DFT results

| compound | symmetry | method | result |
|---|---|---|---|
| Y3Zr9Pt9Au3Sb14As2 | R3 | an independent-particle absorption spectrum (r2SCAN, shifted to HSE06's gap) | calculated absorption onset offset E_onset − E_g 0.20 eV; birefringence Δn at 589 nm 0.437; n at 589 nm 5.36 |
| In2AsP | I-42d | r2SCAN+rVV10 | G-modulus 31 GPa; modulus of elasticity in tension 81 GPa |
| Y3Zr9Pt9Au3Sb16 | R3m | DFT-HSE06 | calculated E_g 0.2 eV |
| Sc3P2Te | P6_3/mmc | r2SCAN+rVV10 | ρ 4.37 g/cm³; decomposition energy ΔE_d (compound minus competing phases) -9 meV atom⁻¹; E_coh 5.38 eV atom⁻¹; density of states at the Fermi energy 0.27 per eV per atom |